DFT results

With PBEsol ΔSCF on r2SCAN+rVV10 geometries, we obtain for an O atom (in C2H7O3Sn; bonded to H and Sn) of the adsorbed product of the step O-Sn(OMe)3* + H2O → O-Sn(OH)(OMe)2* + MeOH (earlier: Sn(OMe)4 monomer binds at O-H and loses OMe as MeOH) on amorphous InGaZnO4 bearing 6.9 OH groups per square nanometer (coverage 0.86 per nm²) (remark: its lab check passed, but had no case like this; one small patch, and a learned potential made the glass; the surface is metastable, as it has a lower form; the product may have lower forms) a core-level O 1s binding energy (from the vacuum level of the adsorbate-free surface, calibrated to one measured line) of 536.72 eV and a core-level O 1s binding-energy shift (relative to the substrate's own line) of 2.08 eV.
Calculations on a surface O atom (bonded to H and 3 Y; 0.2 Å above the adsorbate-free surface's top heavy atom) beside reacted acetylacetone (enol) (split into C5H7O2 (on Y) and H (on O)) on clean (111) facet of bixbyite-structured Y2O3 (coverage 0.52 per nm²) with HSE06 ΔSCF on r2SCAN+rVV10 geometries (remark: its lab check passed, but had no case like this; other products may be lower) yield a core-level O 1s binding energy (from the vacuum level of the adsorbate-free surface, calibrated to one measured line) of 536.48 eV and a core-level O 1s binding-energy shift (relative to the substrate's own line) of 2.73 eV.
Calculations on an O atom (in OH; bonded to H, and to Hf of the surface; accepting an H bond from O) of reacted H2O (split into OH (on Hf) and H (on O)) on pristine am-HfO2 surface (coverage 0.84 per nm²) with PBEsol ΔSCF on r2SCAN+rVV10 geometries (remark: its lab check passed, but had no case like this; one small patch, and a learned potential made the glass; other products may be lower) yield a core-level O 1s binding energy (from the vacuum level of the adsorbate-free surface, calibrated to one measured line) of 536.82 eV and a core-level O 1s binding-energy shift (relative to the substrate's own line) of 1.05 eV.
Calculations on a surface O atom (bonded to H and 2 Zn; 0.3 Å above the adsorbate-free surface's top heavy atom) beside intact adsorbed PH3 on hydroxyl-covered wurtzite-type ZnO(0001) bearing 5.6 bridge-bonded OH groups per square nanometer (coverage 0.92 per nm²) with HSE06 ΔSCF on r2SCAN+rVV10 geometries (remark: its lab check passed, but had no case like this; the slab has an unscreened polarization field; the slab's own field lowers the top's lines by roughly 0.2 eV against the substrate's; a bond of the surface opens) yield a core-level O 1s binding energy (from the vacuum level of the adsorbate-free surface, calibrated to one measured line) of 534.43 eV and a core-level O 1s binding-energy shift (relative to the substrate's own line) of 1.32 eV.
Calculations on a surface O atom (bonded to Zr, and to Si of the adsorbate; 0.7 Å above the adsorbate-free surface's top heavy atom) beside the adsorbed product of the step SiCl3* → SiCl2* + Cl* (earlier: Si2Cl6 dissociates at its bond to SiCl3; SiCl3 = trichlorosilyl) on clean (-111) face of ZrO2 in the monoclinic phase (coverage 0.75 per nm²) with HSE06 ΔSCF on r2SCAN+rVV10 geometries (remark: its lab check passed, but had no case like this; the product may have lower forms) yield a core-level O 1s binding energy (from the vacuum level of the adsorbate-free surface, calibrated to one measured line) of 535.32 eV and a core-level O 1s binding-energy shift (relative to the substrate's own line) of 0.14 eV.
With r2SCAN ΔSCF on r2SCAN+rVV10 geometries, we obtain for a surface O atom (bonded to 2 Al; 3.7 Å below the adsorbate-free surface's top heavy atom) beside reacted MeOH (split into CH3O (on Al) and H (on O)) on pristine am-Al2O3 surface (coverage 0.90 per nm²) (remark: one small patch, and a learned potential made the glass; other products may be lower) a core-level O 1s binding energy (from the vacuum level of the adsorbate-free surface, calibrated to one measured line) of 535.54 eV, a core-level O 1s binding-energy shift (relative to the substrate's own line) of -1.33 eV, an initial-state part of the O 1s shift (relative to the substrate's own line) of -1.27 eV and a final-state (screening) part of the O 1s shift (relative to the substrate's own line) of -0.06 eV.
Calculations on a surface O atom (bonded to Si, and to Sb of the adsorbate; 0.4 Å below the adsorbate-free surface's top heavy atom) beside the adsorbed product of the step O-SbBr2* + H2O → O-SbBr(OH)* + HBr (earlier: SbBr3 binds at O-H and loses Br as HBr) on α-cristobalite SiO2(101) with 4.9 single silanols per nm² (coverage 0.61 per nm²) with HSE06 ΔSCF on r2SCAN+rVV10 geometries (remark: its lab check passed, but had no case like this; the product may have lower forms; less sure, as electrons probably drifted into a level that the hole pulls down) yield a core-level O 1s binding energy (from the vacuum level of the adsorbate-free surface, calibrated to one measured line) of 537.40 eV and a core-level O 1s binding-energy shift (relative to the substrate's own line) of -0.55 eV.
With HSE06 ΔSCF on r2SCAN+rVV10 geometries, we obtain for an O atom (in C3H7O; bonded to C, and to Ti of the surface) of the adsorbed product of the step Ti(OiPr)4 → Ti(OiPr)3* + OiPr* on pristine anatase TiO2(101) (coverage 0.86 per nm²) (remark: its lab check passed, but had no case like this; the product may have lower forms) a core-level O 1s binding energy (from the vacuum level of the adsorbate-free surface, calibrated to one measured line) of 536.36 eV and a core-level O 1s binding-energy shift (relative to the substrate's own line) of 0.71 eV.